Calculated properties

1. aluminum (No. 225), [111] tensile test at a constant confining pressure of 4 GPa, other stresses relaxed, stress and strain measured from the hydrostatically compressed state: DFT-r2SCAN (remark: past the first instability in r2SCAN) interatomic distance for the most elongated Al–Al neighbor pair under 32.5% tensile strain 3.385 Å